DFT results

HSE06@PBE predicts that the Cd₂S₂SeZn(010) surface in No. 44 (18.2 Å slab) has an IP of 6.38 eV.

PET-OMat-S (machine-learned potential) predicts that B₂FeNi in No. 26 has a ΔH_f of -0.30 eV atom⁻¹.

PBE gives a neutral Hf vacancy in HfZrC2 in R-3m (28-atom cell) a density of states N(E) averaged over approximately E_F ± 0.4 eV of 0.289 states/eV per atom.

LDA predicts that manganese monotelluride in No. 194 has an a of 4.039 Å and a cell length c of 5.191 Å.